Task: estimate the RPBE on rescaled r2SCAN geometries result for a free-standing 2.98 nm thick (001) film of TiSi2 in Fddd (with a the shortest axis and c the longest, 14 atomic layers, with 5.1 F atoms/nm² adsorbed in an ordered layer on the top face, 300 K, current along [1-10]) (remark: not checked against measurements).
Answer: ballistic conductance per width G/W at -0.2 eV relative to the Fermi level 20.1 G₀/nm, ballistic conductance per width G/W at -0.1 eV relative to the Fermi level 19.3 G₀/nm, ballistic conductance per width G/W at +0.1 eV relative to the Fermi level 16.7 G₀/nm and ballistic conductance per width G/W at +0.2 eV relative to the Fermi level 16.8 G₀/nm

Q: What does HSE06 give for the H_i-Ca_Hf associate in baddeleyite-type HfO2 (total magnetic moment 0 μB for q = +1 and 1 μB for q = 0, metastable configuration at q = 0) (remark: one charge is never the lowest (negative U); such values missed their lab check)?
A: The Franck–Condon energy EFC in final charge state 0, from the ground-state geometry of initial charge state +1 is 4.30 eV.

Q: What does HSE06-D3(BJ)//r2SCAN+rVV10 give for the reaction Al(dmae)3* → Al vacancy + Al(dmae)3(g) (dmae = 2-dimethylaminoethoxide) at a top Al atom (originally bonded to 6 F) on sixfold-coordinated site on the α-AlF3 (01-12) surface (periodic surface cell, 1.92 nm² in area) (remark: not checked against measurements; a state may be metastable)?
A: The etch product desorption energy is 5.86 eV.

Task: estimate the DD-r2SCAN result for Zr on Si's site next to interstitial Li in alpha-quartz SiO2 in P3221 (net spin 1 μB at charge 0 and 0 μB at charge -1) (remark: a lower electronic state was found; such values missed their lab check).
Answer: Franck–Condon energy EFC in final charge state 0, from the ground-state geometry of initial charge state -1 4.10 eV and Franck–Condon energy EFC in final charge state -1, from the ground-state geometry of initial charge state 0 2.52 eV

Task: estimate the r²SCAN result for a Zn atom (bonded to 4 O; 3.94 Å from the defect) at interstitial H (charge +1; as a hydroxyl; nearest metals Zn at 2.4 Å, Zn at 2.4 Å, Zn at 2.6 Å, Ga at 2.8 Å and Zn at 2.8 Å) in amorphous In-Ga-Zn oxide (In:Ga:Zn = 1:3:6) (remark: not checked against measurements; a learned potential made the glass; includes a lasting rearrangement of the glass; without the cell's charged background, about 0.2 eV higher per unit of positive charge; with the core hole its sign may differ).
Answer: initial-state Zn 1s binding energy relative to the average for zinc in the defect-free film -0.06 eV and change in the atom's initial-state Zn 1s binding energy on introducing the defect 0.09 eV

Q: What does LDA on r2SCAN+rVV10 geometries give for a freestanding Hf0.5Zr0.5O2 membrane with (101) faces and 6 cation layers, derived from the tetragonal P42/nmc polymorph (indexed on a 3.6 × 3.6 × 5.2 Å cell, Hf and Zr in alternate planes, with 2 H2O taken up on each face, doped with 1 Ti for Hf per 45 Å² cell, dopants in the second cation layer at the face with the higher vacuum level before doping) (remark: not checked against measurements; sensitive to the arrangement of H)?
A: The dopant-induced change in the vacuum energy difference across the slab (surface with higher E_vac before doping minus the opposite surface) is -0.02 eV.

Q: What does HSE06 give for the Mn_i-Au_Si associate in Si-I (spin state with total moment 4 μB for defect charge 0 and 5 μB for defect charge -1)?
A: The mass-weighted displacement ΔQ between charge states 0 and -1 is 1.42 amu^½ Å and the max. atomic displacement, 0/-1 is 0.08 Å.

Q: What does PBEsol ΔSCF on HSE06 geometries give for an O atom (bonded to 3 Al at 1.73 to 1.90 Å; 4.3 Å from the defect's centre; 2.1 Å into the amorphous Al2O3 from the interface) at an O vacancy with 2 N in place of 2 O beside it (charge 0; 0.6 Å into the amorphous InGaZnO4 from the interface) in a stack of a-Al2O3-coated a-InGaZnO4 (remark: atoms' shifts narrowly missed their lab check; one small model of the interface; includes a wider rearrangement of the stack)?
A: The O 1s BE shift (reference: mean peak position inside the amorphous Al2O3, defect absent) is -0.65 eV, the initial-state term of the O 1s XPS chemical shift, measured from the mean peak position within the amorphous Al2O3 layer of the model without the defect is -0.73 eV and the final-state term in ΔEB(O 1s), taking the interior mean of the defect-free amorphous Al2O3 as zero is 0.08 eV.

Task: estimate the r2SCAN with semicore states result for an O atom (bonded to 2 Ga and 1 Zn at 1.85 to 1.98 Å) (the lower in coupling of 2 such) in amorphous Ga-Zn-O with Ga:Zn = 2:1 (pristine structure from quench run 3) (remark: such values missed their lab check; a learned potential made the glass).
Answer: NQCC C_Q for ¹⁷O 3.72 MHz

Q: What does RPBE give for Mg at the Σ7(321)[-111] symmetric tilt GB in fcc Cu (boundary loaded with 1.05 solute atoms per nm²) (remark: the same calculation in r2SCAN missed its lab check)?
A: The segregation energy at the most stable site, relative to the most stable site in bulk Cu (negative = bound) is -0.57 eV.

Task: estimate the PBEsol on HSE06 geometries result for the V_O-P_Si associate in hafnon (HfSiO4) (charge 0, spin 1/2, about Cs symmetry, nucleus: Hf with 7 O at 2.11 to 2.26 Å, with the most spin) (remark: hardly checked against measurements for such a metal; this charge is never the stable one; the orbital term is left out, and may be large; the isotropic part lacks core polarization).
Answer: Hf-177 isotropic HFCC 90.6 MHz and ¹⁷⁷Hf anisotropic hyperfine parameter b (A∥ = a + 2b) 11.1 MHz

Task: estimate the LAK on r2SCAN geometries result for an O atom (bonded to 1 Ga and 2 Zn; 3.98 Å from the defect) at an O vacancy with one H 2.1 Å away (charge +1; as H on metal; the missing O was bonded to 3 Ga; the metals nearest to the vacant site are Ga at 1.9 Å, Ga at 2.2 Å, Ga at 2.4 Å, Zn at 2.6 Å and Zn at 2.7 Å) in amorphous Ga-Zn-O with Ga:Zn = 1:2 (remark: such values missed their lab check; a learned potential made the glass).
Answer: NQCC C_Q for ¹⁷O 4.68 MHz